| Compound | Case | Functional | Remark | Result |
|---|---|---|---|---|
| SiCl2N(CH3)2 adsorbed on Si-terminated TaSi2(10-12) | - | RPBE//rev-vdW-DF2 | the same calculation in rev-vdW-DF2 missed its lab check | E_form relative to CH4, NH3, SiH4, HCl and H2 gases 0.11 eV |
| Mo(CH3C(CH2)(CH3)N)((CH3)3CN) adsorbed on Si-terminated Mo3Si(110) | - | optB88-vdW//rev-vdW-DF2 | the same calculation in rev-vdW-DF2 missed its lab check | formation energy w.r.t. Mo(s) + CH4(g) + NH3(g) + H2(g) 4.55 eV |
| NiO(CH2CHCH2)(ads) on Ni(111) | - | r2SCAN+rVV10//rev-vdW-DF2 | the same calculation in rev-vdW-DF2 missed its lab check | formation energy w.r.t. Ni(s) + CH4(g) + H2O(g) + H2(g) 2.86 eV |
| RhF2(ads) on Rh(111) | - | RPBE//rev-vdW-DF2 | the same calculation in rev-vdW-DF2 missed its lab check | energy of formation from Rh(s), HF(g) and H2(g) 1.37 eV |
| one N atom replacing one O atom in amorphous In-Zn oxide (In:Zn atomic ratio 1:3) | site-averaged, EF at the CBM, relative to ½N2 and ½O2 | DD-PBE0 | a learned potential made the glass; not checked against measurements, and a related check on crystals missed | formation energy in charge state +1 5.57 eV; formation energy in charge state -1 3.68 eV |
| CH3CH2CH adsorbed on Si-terminated NiSi2(111) | - | optB88-vdW//rev-vdW-DF2 | the same calculation in rev-vdW-DF2 missed its lab check | formation energy ΔEf with respect to gaseous CH4 and H2 2.19 eV |
| interstitial O in amorphous InGaZnO4 of low density (4.75 g/cm³) | at a site where it rests at charge 0 as a peroxide ion, with O bonded to Ga at 1.91 Å, In at 2.21 Å, and O bonded to Zn at 2.06 Å, In at 2.22 Å, Fermi level at the conduction band minimum, against ½O2 | HISS | a learned potential made the glass; not checked against measurements, and a related check on crystals missed; a single hole may be bound too weakly; one site in one model; a lower form of another sort isn't counted | formation energy in charge state -1 -0.38 eV |
| one F atom replacing one O atom in amorphous In-Ga oxide (In:Ga atomic ratio 3:1) | average over 3 sites with 1 In and 1 Ga in the defect anion's first shell, εF at the CBM, chemical potentials ½E(F2) and ½E(O2) | HSE | a learned potential made the glass; not checked against measurements; some sites trap no further electrons | formation energy in charge state +1 -1.18 eV |
| interstitial O in a non-crystalline In-Ga-Zn mixed oxide (In:Ga:Zn = 10:1:1 by moles of metal) | at a site where it rests at charge 0 as a peroxide ion, with O bonded to In at 2.13 Å, In at 2.20 Å, and O bonded to In at 2.14 Å, In at 2.29 Å, In at 2.47 Å, Fermi level at the conduction band minimum, against ½O2 | HSE | a learned potential made the glass; not checked against measurements, and a related check on crystals missed; one site in one model | formation energy in charge state 0 1.08 eV; formation energy in charge state -2 -0.42 eV |
| atomic O adsorbed on Mo(110) precovered with 6.8 O per nm² | 1.75 nm² cell | r2SCAN+rVV10//rev-vdW-DF2 | the same calculation in rev-vdW-DF2 missed its lab check on clean surfaces | formation energy ΔEf with respect to gaseous H2O and H2 -1.53 eV |
| O vacancy near the amorphous La2O3/amorphous HfO2 interface | in a-La2O3 3.5 Å from interface 2, at a site bound to 4 La, Fermi energy at the a-La2O3 valence-band edge, against the isolated O2 molecule | r²SCAN | one site in one model; a lower electronic state wasn't relaxed; includes a wider rearrangement of the stack; not converged with the cell's size; not checked against measurements | defect formation energy in charge state 0 6.41 eV |
| CHNH adsorbed on CsCl-type RuSi(110) with Ru/Si termination | - | rev-vdW-DF2 | this method missed its lab check | ΔEf (vs. CH4(g), NH3(g), H2(g)) 1.54 eV |
| SiH3SiHSiH3 adsorbed on the Si-terminated C54-TiSi2(111) surface precovered with 8.8 Si atoms/nm² | supercell area of 1.36 nm² | rev-vdW-DF2 | this method missed its lab check on clean surfaces | formation energy ΔEf with respect to gaseous SiH4 and H2 -0.85 eV; adsorption energy relative to that on the clean surface (positive = destabilized) -0.11 eV |
| one added water molecule (whole or as two hydroxyls) in amorphous In-Ga-Zn oxide (In:Ga:Zn = 4:1:1) | at a site beside a void where it rests at charge 0 as two hydroxyls, with O bonded to Ga at 1.86 Å, In at 2.19 Å, and O bonded to Zn at 2.10 Å, In at 2.25 Å, In at 2.27 Å, Fermi level at the conduction band minimum, against water vapour | DD-PBE0 | a learned potential made the glass; not checked against measurements, and a related check on crystals missed; without dispersion; one site in one model | formation energy in charge state 0 -0.77 eV |
| V_OH defect (one H inside an O vacancy) in a-In-Ga-Zn-O with In:Ga:Zn = 1:3:2 | site-averaged, EF at the CBM, relative to ½O2 and ½H2 | HISS | a learned potential made the glass; not checked against measurements; some of its traps are shallow in r2SCAN, and may ionise in a larger cell | formation energy in charge state -1 4.54 eV |
| CH3CH2CH* on Co/Si-terminated CoSi(100) | - | optB88-vdW//rev-vdW-DF2 | the same calculation in rev-vdW-DF2 missed its lab check | formation energy ΔEf with respect to gaseous CH4 and H2 1.83 eV |